Calculated properties

According to AM05, Sb3As (R3m) (remark: doubtful: the cell and its end members may not have kept one structure) has an alloy formation energy referenced to the R-3m phases of antimony and arsenic of 5.721 meV per atom.